Calculated properties

La4Ru [I41/amd] by the RPA on a reaction (on r2SCAN's orbitals) -> energy to give off solid La by the RPA 0.08 eV per La atom